First-principles data

Ag1 Na2 Sb1 in No. 63; r2SCAN+rVV10; calculated density 4.48 g/cm³; ΔE vs. competing phases -31 meV per atom; cohesive energy 2.48 eV/atom
Cs2 Na1 Se1 Si1 in No. 111; r2SCAN+rVV10; calculated density 3.67 g/cm³; ΔE vs. competing phases 51 meV per atom; cohesive energy 2.87 eV/atom
Al6 Be1 Li4 N4 O8 Si1 in No. 31; r2SCAN+rVV10; calculated density 2.92 g/cm³; ΔE vs. competing phases 62 meV per atom; cohesive energy 5.79 eV/atom
Ru3 Sc2 Si1 in No. 166; r2SCAN meta-GGA; calculated density 7.39 g/cm³; cohesive energy 5.88 eV/atom; density of states at the Fermi level 0.71 per eV per atom
Al8 Fe1 Tc3 in No. 123; r2SCAN meta-GGA; calculated density 5.59 g/cm³; ΔE vs. competing phases 84 meV per atom; cohesive energy 4.74 eV/atom; density of states at the Fermi level 0.52 per eV per atom
Ag2 O6 Sc2 Zr1 in No. 12; r2SCAN meta-GGA; calculated density 4.88 g/cm³; cohesive energy 6.05 eV/atom
Al1 La1 N2 in No. 19; r2SCAN meta-GGA; calculated density 5.77 g/cm³; cohesive energy 5.71 eV/atom
Ni3 Te4 in No. 164; r2SCAN meta-GGA; calculated density 7.87 g/cm³; ΔE vs. competing phases 45 meV per atom; cohesive energy 3.47 eV/atom; density of states at the Fermi level 0.55 per eV per atom
O16 Rb9 Sc8 in No. 65; r2SCAN+rVV10; calculated density 3.50 g/cm³; ΔE vs. competing phases 78 meV per atom; cohesive energy 5.47 eV/atom; density of states at the Fermi level 0.04 per eV per atom
AgCr2F7 in C2/c; r2SCAN meta-GGA; calculated density 4.56 g/cm³; ΔE vs. competing phases 7 meV per atom; cohesive energy 4.32 eV/atom
HgZn3Si21P3 in P-3m1; r2SCAN+rVV10; calculated density 3.13 g/cm³; ΔE vs. competing phases 38 meV per atom; cohesive energy 4.25 eV/atom
Nb2GeC MAX phase in P63/mmc; r2SCAN meta-GGA; calculated density 7.82 g/cm³; ΔE vs. competing phases -5 meV per atom; cohesive energy 6.69 eV/atom; density of states at the Fermi level 0.33 per eV per atom [observed: density = 7.7 g/cm³ (theoretical density from lattice parameters)]